DFT results

Calculations on the nearest metal to an H on metal at an O vacancy holding one H (charge -1; with two electrons trapped on metals) in a-InGaZnO (In:Ga:Zn = 5:1:3) with r²SCAN ΔSCF (remark: not checked against measurements; a learned potential made the glass; most sites may ionize in a larger cell; most sites are probably less stable than at charge +1) yield a scatter (1σ) of the core-level In 3d binding-energy shift (over 5 sites where that is In) of 0.22 eV and a scatter (1σ) of the core-level Zn 2p binding-energy shift (over 10 sites where that is Zn) of 0.40 eV.